LAK predicts that MnSb (space group Cmcm) has a net magnetization of 0.00 μB/atom. Experiment gives MnSb (P63/mmc) a saturation moment per atom of 1.75 μB.